Simulation summary

- ordered Nb₀.₅Ta₀.₅SSe (P3m1), +1.5% biaxial strain in the (0001) plane: DFT (r2SCAN) DOS near EF (about ±0.2 eV) 0.820 states/eV per atom
- PtAu (P-6m2): DFT-PBE DOS near EF (about ±0.2 eV) 0.516 states/eV per atom, average Fermi velocity 7.200 10⁵ m/s, ΔE relative to the CuPt-type structure 17.72 meV atom⁻¹
- AgIn₂Bi₂ (I4mm): DFT (r2SCAN) DOS near EF (about ±0.2 eV) 0.498 states/eV per atom
- CoFe (R3̄m): DFT-PBEsol (remark: doubtful) DOS near EF (about ±0.2 eV) 1.320 states/eV per atom, spin polarisation near the Fermi level -27.79 %
- δ′-NbN (P63/mmc), +0.8% uniaxial strain along [1-100]: DFT-PBEsol DOS near EF (about ±0.2 eV) 0.308 states/eV per atom, average Fermi velocity 4.150 10⁵ m/s, strain energy 0.533 meV atom⁻¹, uniaxial stress σ (positive in tension) 2.459 GPa
- In₄As₃N (P4̄3m): DFT-PBE (remark: doubtful) DOS near EF (about ±0.2 eV) 0.094 states/eV per atom
- L10 AuCu: DFT-PBEsol DOS near EF (about ±0.2 eV) 0.317 states/eV per atom, average Fermi velocity 10.27 10⁵ m/s
- C15 ScAl₂ (Fd3̄m), +1.5% uniaxial strain along [111]: DFT (r2SCAN) DOS near EF (about ±0.2 eV) 0.554 states/eV per atom